First-principles data

| Formula | Symmetry | System | Theory | Remark | Workfunction [eV] |
|---|---|---|---|---|---|
| TaMo₂CN₂ | #187 | (112̄0) facet, 5.8 Å film | HISS | - | 4.49 |
| Sc₈Ta | #139 | (001) facet, 6.7 Å film | r²SCAN+SOC | - | 3.20 |
| ZrNiSi | #186 | (112̄0) facet, 6.0 Å film | HSE12s | doubtful: the cells may differ in a second way, such as a distortion that only some of them made, so their differences needn't come from the stated change | 4.28 |
| Ba₂Ag | #164 | (101̄0) facet, 12.3 Å film | DFT-PBEsol | - | 2.34 |